Calculated properties

PTO (Pm-3m)
functional: r²SCAN+SOC
direction-averaged hole mass mh (harmonic mean): 0.415 m₀

zinc blende indium(III) phosphide (F-43m), +2% strain along [111], no Poisson relaxation
functional: WC
direction-averaged hole mass mh (harmonic mean): 0.086 m₀
measured: unstrained InP (sphalerite, F-43m): hole mass = 0.4 m_e